Calculated properties

alpha-Al₂O₃, Ru_Al, most favourable atomic arrangement for each defect charge by r²SCAN (remark: not checked against measurements) -> V_rel (q = -1, EF = VBM) 8.1 Å³, ΔV_rel (q = -1, EF = EC) 0.1 Å³, dE_f/dε_∥ ((001) biaxial strain, tension positive, charge state -1, EF = E_VBM) -284 meV/%, strain derivative of the defect formation energy under uniaxial tension along [100], charge state -1, Fermi level at the VBM -100 meV/%
AlN, Si_N, most favourable atomic arrangement for each defect charge by DD-r2SCAN (remark: not checked against measurements) -> V_rel (q = -1, EF = VBM) 19.6 Å³, ΔV_rel (q = -1, EF = EC) 12.6 Å³, dE_f/dε_∥ ((001) biaxial strain, tension positive, charge state -1, EF = E_VBM) -524 meV/%, strain derivative of the defect formation energy under uniaxial tension along [100], charge state -1, Fermi level at the VBM -187 meV/%
Si, Ir_Si, most favourable atomic arrangement for each defect charge by r²SCAN -> defect relaxation volume for q = 0 -2.8 Å³, rate of change of formation energy with (001) in-plane biaxial tensile strain at charge 0 21 meV/%, minimum ∂E_form/∂ε over orientations, uniaxial tension along [110] with lateral relaxation, charge state 0 -16 meV/%, highest slope of formation energy vs. tensile strain among defect orientations, uniaxial stress along [110], charge 0 36 meV/%
sinoite (Si₂N₂O), (V_N–Hᵢ) defect complex, most favourable atomic arrangement for each defect charge by r²SCAN (remark: not checked against measurements) -> V_rel (q = -2, EF = VBM) 5.3 Å³, ΔV_rel (q = -2, EF = EC) -16.0 Å³, dE_f/dε_∥ ((001) biaxial strain, tension positive, charge state -2, EF = E_VBM) 1 meV/%, strain derivative of the defect formation energy under uniaxial tension along [100], charge state -2, Fermi level at the VBM -120 meV/%
MgO, Liᵢ, most stable configuration on the diffusion path by GGA-PBEsol (remark: not checked against measurements) -> V_rel (q = +1, EF = VBM) 9.2 Å³, ΔV_rel (q = +1, EF = EC) 18.9 Å³
beta-Si₃N₄ (space group No. 176), Hg_Si, most favourable atomic arrangement for each defect charge by DD-r2SCAN (remark: not checked against measurements) -> V_rel (q = -2, EF = VBM) 17.2 Å³, ΔV_rel (q = -2, EF = EC) 12.7 Å³, dE_f/dε_∥ ((001) biaxial strain, tension positive, charge state -2, EF = E_VBM) -412 meV/%, strain derivative of the defect formation energy for uniaxial stress along [100] (tensile strain positive), charge state -2, EF at the VBM, minimum over defect orientations -164 meV/%, formation energy change per unit tensile strain under [100] uniaxial stress, highest value over orientations, q = -2, EF at the valence band maximum -38 meV/%
α-quartz SiO2 (space group P3221), interstitial Si, in its lowest form at each charge by HSE (remark: not checked against measurements) -> V_rel (q = +2, EF = VBM) 17.8 Å³, ΔV_rel (q = +2, EF = EC) 51.4 Å³, dE_f/dε_∥ ((001) biaxial strain, tension positive, charge state +2, EF = E_VBM) -84 meV/%, strain derivative of the defect formation energy for uniaxial stress along [100] (tensile strain positive), charge state +2, EF at the VBM, minimum over defect orientations -95 meV/%, formation energy change per unit tensile strain under [100] uniaxial stress, highest value over orientations, q = +2, EF at the valence band maximum 5 meV/%
rutile SnO₂, (In_Sn–Hᵢ) defect complex, most favourable atomic arrangement for each defect charge by HSE (remark: not checked against measurements) -> V_rel (q = +1, EF = VBM) 7.3 Å³, ΔV_rel (q = +1, EF = EC) 16.2 Å³
zinc-blende SiC, (O_C–V_C) defect complex, most stable configuration on the diffusion path by HSE (remark: a rival form or path lies close; not checked against measurements) -> V_rel (q = +2, EF = VBM) -2.0 Å³, ΔV_rel (q = +2, EF = EC) -2.8 Å³
bixbyite In₂O₃ (space group No. 206), Cl_O, most favourable atomic arrangement for each defect charge by r²SCAN (remark: not checked against measurements) -> V_rel (q = +1, EF = VBM) 12.3 Å³, ΔV_rel (q = +1, EF = EC) 17.7 Å³, (dE_f/dε_∥)_min over orientations, (001) biaxial strain, tension positive, q = +1, EF = E_VBM -155 meV/%, max. slope of formation energy vs. (001) biaxial tensile strain across orientational variants of the defect, q = +1, EF = VBM -95 meV/%, strain derivative of the defect formation energy for uniaxial stress along [110] (tensile strain positive), charge state +1, EF at the VBM, minimum over defect orientations -101 meV/%, formation energy change per unit tensile strain under [110] uniaxial stress, highest value over orientations, q = +1, EF at the valence band maximum 6 meV/%
beta-Ga₂O₃, Mo_Ga, most favourable atomic arrangement for each defect charge by DD-r2SCAN (remark: not checked against measurements) -> V_rel (q = +2, EF = VBM) 4.4 Å³, ΔV_rel (q = +2, EF = EC) 18.7 Å³
wurtzite GaN (space group P63mc), interstitial Cu, in its lowest form at each charge by r²SCAN (remark: not checked against measurements) -> V_rel (q = +1, EF = VBM) 11.3 Å³, ΔV_rel (q = +1, EF = EC) 17.0 Å³, dE_f/dε_∥ ((001) biaxial strain, tension positive, charge state +1, EF = E_VBM) -249 meV/%, strain derivative of the defect formation energy under uniaxial tension along [100], charge state +1, Fermi level at the VBM -84 meV/%